{"compound": "cubic TiTaWAl", "space_group": "F-43m", "method": "PET-OMAD-S (machine-learned potential)", "remark": "without LO-TO splitting", "highest phonon wavenumber at q = 0 (without LO–TO splitting) [1/cm]": 328}
{"compound": "rhombohedral CdB2PbO6", "space_group": "R-3", "method": "SevenNet-0 (machine-learned potential)", "C44 [GPa]": 30.98, "ν_H": 0.327, "longitudinal sound velocity v_l (polycrystalline) [km s⁻¹]": 4.934, "polycrystalline transverse sound velocity [km s⁻¹]": 2.502, "Debye temperature from elastic wave velocities [K]": 366.6}
{"compound": "tetragonal LaAgN", "space_group": "P4/nmm", "method": "HISS", "volume [Å³ per atom]": 18.8}
{"compound": "orthorhombic SrYPt2Zn", "space_group": "F222", "method": "MS0", "DOS within ~0.4 eV of E_F [states/eV per atom]": 0.498}
{"compound": "trigonal Ga3Al3P2Sb4", "space_group": "P3m1", "system": "+1.5% uniaxial strain along [11-20], other dimensions held", "method": "r2SCAN", "remark": "without LO-TO splitting", "highest phonon wavenumber at q = 0 (without LO–TO splitting) [1/cm]": 415}
{"compound": "cubic BaSrZnWO6", "space_group": "F-43m", "method": "HSE06", "volume [Å³ per atom]": 13.0}
{"compound": "hexagonal BiSeCl", "space_group": "P6_3mc", "method": "vdW-DF-cx", "remark": "without LO-TO splitting", "highest phonon wavenumber at q = 0 (without LO–TO splitting) [1/cm]": 217}
{"compound": "trigonal GaSb2BAs4", "space_group": "P3m1", "method": "r2SCAN", "crystal density [g/cc]": 5.097, "mean NN distance [angstrom]": 2.421, "a [angstrom]": 3.775, "unit cell dimension c [angstrom]": 16.47, "mean distance d_avg of the 4 nearest atoms from the Sb site [angstrom]": 2.892}